## amorphous In-Ga-Zn oxide (In:Ga:Zn = 2:3:1), Ga atom (bonded to 4 O; 3.73 Å from the defect) at an O vacancy (charge 0; the missing O was bonded to 1 In and 2 Ga; nearest metals Ga at 1.5 Å, In at 1.9 Å, Ga at 2.4 Å, Ga at 3.3 Å and Ga at 3.7 Å)
DFT-r2SCAN results
remark: not checked against measurements; a learned potential made the glass; with the core hole its sign may differ
initial-state contribution to the Ga 1s binding energy shift from the average over Ga atoms in the defect-free film: 0.31 eV
ΔE_B(Ga 1s, initial state) with respect to the same site in the defect-free cell: -0.05 eV

## amorphous In-Ga oxide (In:Ga = 1:2), Ga atom (neighbours O at 1.85, 1.89 and 1.94 Å; H at 1.56 Å; nearest metal In at 3.02 Å; 1.56 Å from the defect) at an O vacancy holding one H (charge +1; as H on metal; the missing O was bonded to 3 Ga; nearest metals Ga at 1.6 Å, Ga at 2.8 Å, Ga at 2.9 Å, In at 3.1 Å and Ga at 3.5 Å)
DFT-r2SCAN results
remark: not checked against measurements; a learned potential made the glass; without the cell's charged background, about 0.2 eV higher per unit of positive charge; with the core hole its sign may differ
initial-state contribution to the Ga 1s binding energy shift from the average over Ga atoms in the defect-free film: 0.03 eV
ΔE_B(Ga 1s, initial state) with respect to the same site in the defect-free cell: -0.05 eV

## amorphous Ga2O3 (a-Ga2O3), Ga atom (bonded to 5 O; 3.67 Å from the defect) at an O vacancy (charge +2; the missing O was bonded to 3 Ga; nearest metals Ga at 1.4 Å, Ga at 2.0 Å, Ga at 2.3 Å, Ga at 2.7 Å and Ga at 3.3 Å)
DFT-r2SCAN results
remark: not checked against measurements; a learned potential made the glass; without the cell's charged background, about 0.2 eV higher per unit of positive charge; with the core hole its sign may differ
initial-state contribution to the Ga 1s binding energy shift from the average over Ga atoms in the defect-free film: -0.19 eV
ΔE_B(Ga 1s, initial state) with respect to the same site in the defect-free cell: -0.07 eV

## amorphous oxide of Ga and Zn in the atomic ratio 5:1, Ga atom (bonded to 4 O; 2.64 Å from the defect) at an O vacancy (charge +2; the missing O was bonded to 3 Ga and 1 Zn; nearest metals Zn at 2.3 Å, Ga at 2.4 Å, Ga at 2.5 Å, Ga at 2.6 Å and Ga at 3.2 Å)
DFT-r2SCAN results
remark: not checked against measurements; a learned potential made the glass; includes a lasting rearrangement of the glass; without the cell's charged background, about 0.2 eV higher per unit of positive charge; with the core hole its sign may differ
initial-state contribution to the Ga 1s binding energy shift from the average over Ga atoms in the defect-free film: 0.31 eV
ΔE_B(Ga 1s, initial state) with respect to the same site in the defect-free cell: 0.13 eV

## amorphous oxide of Ga and Zn in the atomic ratio 2:1, Ga atom (bonded to 4 O; 3.99 Å from the defect) at an O vacancy holding one H (charge +1; as H on metal; the missing O was bonded to 2 Ga and 1 Zn; nearest metals Ga at 1.7 Å, Zn at 3.0 Å, Ga at 3.0 Å, Ga at 3.2 Å and Ga at 3.5 Å)
DFT-r2SCAN results
remark: not checked against measurements; a learned potential made the glass; includes a lasting rearrangement of the glass; without the cell's charged background, about 0.2 eV higher per unit of positive charge; with the core hole its sign may differ
initial-state contribution to the Ga 1s binding energy shift from the average over Ga atoms in the defect-free film: 0.11 eV
ΔE_B(Ga 1s, initial state) with respect to the same site in the defect-free cell: 0.17 eV

## amorphous oxide of In and Ga in the atomic ratio 1:5, Ga atom (bonded to 4 O; to 5 O without the defect; 2.37 Å from the defect) at an O vacancy (charge 0; the missing O was bonded to 3 Ga; nearest metals Ga at 1.9 Å, Ga at 2.2 Å, Ga at 2.4 Å, Ga at 2.6 Å and Ga at 3.9 Å)
DFT-r2SCAN results
remark: not checked against measurements; a learned potential made the glass; with the core hole its sign may differ
initial-state contribution to the Ga 1s binding energy shift from the average over Ga atoms in the defect-free film: -0.05 eV
ΔE_B(Ga 1s, initial state) with respect to the same site in the defect-free cell: 0.37 eV